First-principles data

•N≡Ga3 dangling bond with an added H, near the interface of Si₃N₄ on polar-face GaN, 1.0 Å into the GaN from interface 2, the N face, (000-1), of GaN against Si3N4
functional: r²SCAN
remark: one site in one model; this method missed its lab check
d(N-H), q = 0: 1.024 Å
harmonic N-H stretching-mode wavenumber (q = 0): 3338 cm-1
anharmonic N-H stretch LVM frequency, charge state 0: 3150 cm-1
harmonic N–D stretching frequency, charge state 0: 2439 cm-1
anharmonic N–D stretching-mode wavenumber (q = 0): 2339 cm-1